First-principles data

Within rev-vdW-DF2, Br atom adsorbed on the clean Ir(111) surface (adsorbate density 0.98 nm^-2) is found to have a shortest bond from adsorbate Br to surface Ir of 2.61 Å.